Calculated properties

compound; symmetry; system; theory; remark; result
Rb2SrMgBi2; P-4m2; -; DFT (PBEsol); -; "elastic constant C33 28.15 GPa; elastic constant C44 6.59 GPa; Poisson's ratio (Hill average) 0.274; longitudinal speed of sound in a polycrystal 2.513 km/s; transverse speed of sound in a polycrystal 1.401 km/s; elastic Debye temperature 135.5 K"
ScInCl4Br2; C2; -; r²SCAN+D3(BJ); -; formation energy -1.88 eV/atom
Sc6RhP2; P-62m; -; DFT-LDA; -; formation energy -0.96 eV/atom
RuNiCuAl3; P4mm; -; optB88-vdW; -; formation energy -0.55 eV/atom
CaCu; Cmcm; in the CaAu lattice; HSE06 hybrid DFT; without LO-TO splitting; highest zone-center phonon 175 cm-1
Cs2Li2SeTe; P4mm; -; DFT (PBEsol); -; "hole mass (harmonic mean over directions) 0.800 m_e; shear modulus (Hill average) 11.08 GPa; Young's modulus (Hill average) 27.77 GPa; elastic constant C11 36.33 GPa; elastic constant C12 8.55 GPa"
NaGaSe2; I-42d; -; HSE06 hybrid DFT; -; calculated band gap 2.82 eV
Pb3Sn3Se2Te4; C2/m; -; DFT-LDA; -; formation energy -0.34 eV/atom
Ta2Mo; C2/m; -; TASK; -; "density of states within about 0.2 eV of the Fermi level 0.882 states/eV per atom; mean Fermi velocity 5.075 10⁵ m/s"
KLuO2; P63/mmc; -; SevenNet-0 (machine-learned potential); -; volume 15.5 Å³/atom
BeCd2Se3; P3m1; -; DFT (PBEsol); -; volume 24.2 Å³/atom
Pb6SiO8; F-43m; -; DFT-LDA; -; "shear modulus (Hill average) 23.09 GPa; Young's modulus (Hill average) 58.98 GPa; elastic constant C11 64.04 GPa; elastic constant C12 34.20 GPa; elastic constant C44 30.94 GPa"
HfPtSi; F-43m; -; DFT-LDA; without LO-TO splitting; highest zone-center phonon 267 cm-1
ZnPt2In; Cmcm; -; r2SCAN meta-GGA; -; "density 14.81 g/cm³; mean distance to the nearest neighbour 2.728 Å; lattice constant a 5.749 Å; lattice constant b 9.599 Å; lattice constant c 4.636 Å; mean distance from the Zn site to its 12 nearest neighbours 2.838 Å"
KCaAt3; P63/mmc; -; PET-MAD-S 1.6 (machine-learned potential); without LO-TO splitting; highest zone-center phonon 221 cm-1
Ga3Al2N4P; Cm; +2% equibiaxial strain in (010); PET-OMat-S (machine-learned potential); without LO-TO splitting; highest zone-center phonon 629 cm-1